r2SCAN predicts that the Pt_Si–H complex near the Si(001)/SiO2 interface (depth in Si = 3.6 Å, relative to interface 1) (remark: one site in one model; this method missed its lab check) has a Pt-H bond length (charge state -1) of 1.651 Å, a harmonic Pt-H stretch wavenumber (charge state -1) of 1895 cm-1, an anharmonic Pt-H stretch wavenumber (charge state -1) of 1834 cm-1, a harmonic Pt-D stretch wavenumber (charge state -1) of 1344 cm-1 and an anharmonic Pt-D stretch wavenumber (charge state -1) of 1313 cm-1.